Calculated properties

PBEsol gives PdV₂ (P4/nmm) an elastic constant C33 of 254.9 GPa, an elastic constant C44 of 50.30 GPa, a Poisson's ratio (Hill average) of 0.371, a longitudinal speed of sound in a polycrystal of 5.690 km/s, a transverse speed of sound in a polycrystal of 2.577 km/s and an elastic Debye temperature of 363.2 K.